Calculated properties

Q: What does r2SCAN give for TaSbO4 (space group P-1)?
A: The high-frequency dielectric constant ε∞ (r2SCAN) is 5.26.